Q: What does harmonic transition-state theory on r2SCAN+rVV10//rev-vdW-DF2 give for loss of one Cl atom from adsorbed SiClF3 to the surface, forming SiF3* and Cl*, on Si-terminated TiSi2 (C54) (111) (remark: the same calculation in rev-vdW-DF2 missed its lab check on barriers)?
A: The log10 of the forward rate coefficient in s⁻¹ at 200 °C is 3.6, the log10 of the forward rate coefficient in s⁻¹ at 300 °C is 5.1, the log10 of the forward rate coefficient in s⁻¹ at 400 °C is 6.1, the log10 of the reverse rate constant in s⁻¹ at 300 °C, per site at unit coverages is 1.5 and the reactive sticking coefficient at 300 °C (log10) is -8.5.

Q: What does r²SCAN give for Al-doped antipolar orthorhombic Pbca HfO2 with 6.25% Al on the cation sites and 1.56% charge-compensating O vacancies on the O sites (film constrained in plane to the (001) net of the polar phase, biaxially strained by +3%, own lowest-energy orientation, alloy modeled by one Hf30Al2O63 SQS) (remark: not checked against measurements)?
A: The shortest pseudocubic lattice parameter is 4.879 Å, the intermediate pseudocubic lattice constant is 5.161 Å and the long-axis lattice parameter of the pseudocubic cell is 5.401 Å.

Task: estimate the transition-state theory with Eckart tunneling on ωB97M-V//ωB97X-D3(BJ) result for the gas-phase ligand exchange Ir(acac)(cod) + Si2H6 → IrH(cod) + CH3C(O)CHC(CH3)OSiH2SiH3 (acac: acetylacetonate, cod: 1,5-cyclooctadiene) (remark: not checked against measurements).
Answer: log10 of the reaction efficiency k/k_coll at 100 °C in the high-pressure limit -20.2, log10 of the reaction efficiency k/k_coll at 200 °C in the high-pressure limit -15.5, log10 of the reaction efficiency k/k_coll at 300 °C in the high-pressure limit -13.0 and log10 of the reaction efficiency k/k_coll at 400 °C in the high-pressure limit -11.8

Task: estimate the r2SCAN + Landauer transport result for the bcc W(110)/Ta-terminated NaCl-type TaN(111) (7 atomic layers)/bcc W(110) stack (lowest layer named first, shared in-plane supercell holding 6:5:6 surface cells, peak strain 1.3%, angle between close-packed rows across the lower interface 19°, across the upper 19°) (remark: this method missed its lab check on sharp joins of pure metals; an idealized interface).
Answer: AR 2.93 fΩ m², mean probability of electron backscattering at the interface 70.7 % and Landauer G/A 0.2412 ×10¹⁵ S/m²

Q: What does ωB97M-V//ωB97X-D3(BJ) give for the gas-phase dissociation 1-C4H8⁺ → C2H5⁺ + C2H3 (parent molecule: 1-butene) (remark: not checked against measurements)?
A: The D(0 K) is 2.94 eV.

Task: estimate the transition-state theory on r2SCAN+rVV10 result for the reaction [C6H4N3]* + Ru(EtCp)2 → EtCp* + [C6H4N3]Ru(EtCp) (Ru(EtCp)2 = bis(ethylcyclopentadienyl)ruthenium) at a full inhibitor layer of benzotriazole (bound by benzotriazole + NH2* → C6H4N3* + NH3; 3.4 per nm²), less one molecule per cell, on a-Si3N4 with 4.3 NH2/nm² and 4.3 NH/nm² (1.16 nm² surface unit cell, gas-phase pressure of 10 Pa) (remark: not checked against measurements; from a constrained structure, not a true saddle; its edge-sharing tetrahedra may be unusually reactive; one patch of a glass that a learned potential made; the final products' energy is unknown; the slab has a lower form; with estimated vibrations).
Answer: log10(r_net / s⁻¹) per site at 150 °C, competing reactions neglected -53.7, log10(r_net / s⁻¹) per site at 250 °C, competing reactions neglected -43.7 and log10(r_net / s⁻¹) per site at 350 °C, competing reactions neglected -36.9

Task: estimate the r2SCAN ΔSCF result for an O atom (neighbours Ga at 1.93 Å (which has 4 O), Zn at 2.01 Å (4 O), Zn at 2.08 Å (4 O), In at 2.18 Å (5 O); 2.56 Å from the defect) at an O vacancy holding two H (charge 0; as two H on metals; the missing O was bonded to 3 In and 1 Ga; nearest metals Ga at 1.9 Å, In at 2.3 Å, In at 2.4 Å, In at 2.8 Å and In at 3.6 Å) in underdense amorphous InGaZnO4 of density 5.53 g/cm³ (remark: not checked against measurements; a learned potential made the glass; includes a lasting rearrangement of the glass).
Answer: XPS chemical shift ΔE_b of the O 1s level relative to its mean in the defect-free film -0.33 eV

Q: What does B2GP-PLYP-D3(BJ)//ωB97X-D3(BJ) give for the gas-phase ion-pair formation e⁻ + WCl5(OMe2) → WCl5⁻ + Me2O⁺ + e⁻ (remark: not checked against measurements)?
A: The 0 K thermochemical threshold energy is 7.45 eV.

Task: estimate the CCSD(T)//ωB97X-D3(BJ) result for the gas-phase dissociative ionization e⁻ + BH(NEt2) → B(NEt2)⁺ + H + 2 e⁻ (remark: not checked against measurements).
Answer: 0 K thermochemical threshold energy 10.95 eV

Task: estimate the transition-state theory on optB88-vdW//r2SCAN+rVV10 result for the reaction Mo(MeCp)(CO)2(NO) → O* + C8H7MoNO2* (Mo(MeCp)(CO)2(NO) = dicarbonyl(methylcyclopentadienyl)(nitrosyl)molybdenum) at a full inhibitor layer of bis(dimethylamino)dimethylsilane (bound by SiMe2(NMe2)2 → SiC6H17N2* + ½ H2; 2.0 per nm²) on clean Mo(110) (1.54 nm² surface unit cell, gas-phase pressure of 10 Pa) (remark: not checked against measurements; from a constrained structure, not a true saddle; the inhibitors move aside, over an unknown barrier; the top may be a constrained point on the way into the layer; with estimated vibrations).
Answer: Arrhenius E_a of the reaction from the adsorbed state at 250 °C 0.47 eV, log10 of the forward rate constant from the adsorbed state (s⁻¹) at 250 °C 7.5 and log10 of the fraction of impinging molecules that react at 250 °C -3.2

Task: estimate the LAK + Boltzmann transport with a constant mean free path result for Sr3Ag2 intermetallic (R-3) (r2SCAN-relaxed structure) (remark: the same calculation in r2SCAN missed its lab check).
Answer: Hall carrier density at 295 K from the absolute value of the average Hall coefficient 3.34 ×10²² cm⁻³ and Hall mobility per nm of mean free path at 295 K 0.614 cm2/V·s

Task: estimate the HSE06 result for interstitial C in α-quartz SiO2 (P3221) (in its lowest form at each charge) (remark: the supercell may bias an open shell's anisotropy; not checked against measurements).
Answer: thermodynamic transition level ε(0/-1) relative to the valence band maximum at a hydrostatic volumetric strain of -1.5% 5.704 eV, thermodynamic transition level ε(0/-1) relative to the valence band maximum at a hydrostatic volumetric strain of +1.5% 5.788 eV, (0/-1) charge transition level above the VBM at -2% biaxial strain in the (001) plane 5.685 eV, (0/-1) charge transition level above the VBM at +2% biaxial strain in the (001) plane 5.810 eV, defect level E(0/-1) − E_v in the most stable orientation, uniaxially stressed along [100] to -1% strain 5.720 eV and defect level E(0/-1) − E_v in the most stable orientation, uniaxially stressed along [100] to +1% strain 5.746 eV

Task: estimate the PBEsol + Landauer transport result for Mo_Al at the Σ5(310)[001] STGB in NiAl (CsCl structure) (with 3.86 solute atoms per square nanometre) (remark: the same calculation in r2SCAN missed its lab check on pure metals' clean boundaries; may not be converged).
Answer: ΔRA relative to the clean boundary 0.491 fΩ m², AR 1.05 fΩ m², mean probability of electron backscattering at the interface 51.3 % and Landauer G/A 0.4898 ×10¹⁵ S/m²

Task: estimate the rev-vdW-DF2 result for the band of the Ge-H stretch of GeH3 bonded to Si (one mode per cell) at the reacting site after the step GeH4(g) → GeH3* + H* (at the two atoms of one dimer (bare Si and bare Si)) on clean Si0.75Ge0.25(001)-2×1 (cell area 2.4 nm²) (remark: the product may have lower forms).
Answer: band position (harmonic approximation) 2054 cm⁻¹

Task: estimate the PBEsol + transition-state theory with r2SCAN vibrations result for Ca vacancy in CaSi (Cmcm) (remark: the same calculation in r2SCAN missed its lab check on diffusion in compounds).
Answer: log₁₀ of the defect's own diffusivity parallel to b (cm²/s, not multiplied by defect concentration) at 300 °C -12.0

Q: What does harmonic transition-state theory on r2SCAN+rVV10//rev-vdW-DF2 give for dissociation of adsorbed CH3CHC into adsorbed CH2CHC and an adsorbed H atom on Si-terminated IrSi(011) (axes b < a < c) (remark: the same calculation in rev-vdW-DF2 missed its lab check on barriers)?
A: The log10 of the forward rate coefficient in s⁻¹ at 200 °C is 3.0, the log10 of the forward rate coefficient in s⁻¹ at 300 °C is 4.7, the log10 of the forward rate coefficient in s⁻¹ at 400 °C is 5.9 and the log10 of the reverse rate constant in s⁻¹ at 300 °C, per site at unit coverages is 2.7.